Computed values

According to r2SCAN, Pt4Ni4Ge5Si3 (Cm) has a lattice constant a of 10.85 angstrom, a length of lattice vector b of 7.113 angstrom and a c-axis lattice parameter of 5.991 angstrom.

According to r2SCAN, FeCo2PdNi4 (P-4m2) has a lattice constant a of 3.617 angstrom and a c-axis lattice parameter of 6.964 angstrom.